Within r²SCAN+rVV10, HNMe2 adsorbed on amorphous InGaZnO4 with 6.9 OH per nm² (coverage 0.86 per nm², intact) (remark: not checked against measurements; one small patch, and a learned potential made the glass; the surface is metastable, as it has a lower form) is found to have an adsorption energy E_ads (negative = exothermic) of -1.27 eV.
SiMe3(OMe) adsorbed on β-Si3N4(0001) with 6.0 NH2 and 6.0 NH per nm² (non-dissociative adsorption, θ = 0.67 nm⁻²) was studied in RPBE-D3//r²SCAN+rVV10 (remark: not checked against measurements), where its adsorption energy E_ads (negative = exothermic) equals -0.51 eV.
Within ωB97M-V//r²SCAN+rVV10, Si₂H₆ on fluorinated wurtzite ZnO(101̄0) with 11.9 F/nm² (non-dissociative adsorption, θ = 0.75 nm⁻²) (remark: not checked against measurements; the surface is metastable, as it has a lower form; at best metastable, as a reacted form is lower in r2SCAN+rVV10) is found to have an adsorption energy E_ads (negative = exothermic) of -0.50 eV.
NH₃ on an initially clean (101̄0) surface of GaN (non-dissociative adsorption, θ = 1.01 nm⁻²) was studied in rev-vdW-DF2//r²SCAN+rVV10 (remark: not checked against measurements), where its adsorption energy E_ads (negative = exothermic) equals -1.50 eV.